formula & system & functional & remark & electric quadrupole coupling constant C_Q of the O-17 nucleus [MHz] \\
\hline
low-density a-InGaZnO$_{4}$ (ρ = 4.75 g/cm³) & O atom (bonded to 1 In and 2 Ga; 3.37 Å from the defect) at an O vacancy (charge 0; the missing O was bonded to 3 In and 1 Ga; nearest metals In at 1.6 Å, In at 2.2 Å, In at 2.5 Å, Ga at 2.6 Å and Zn at 3.4 Å) & HSE06 on r²SCAN geometries & such values missed their lab check; a learned potential made the glass & 4.03 \\